Calculated properties

[DFT-PBEsol] ZnTl2GeSe4 in I-42m, tetragonal, neutral germanium vacancy, 32-atom cell, chemical potentials of the pure elements: formation energy = 4.11 eV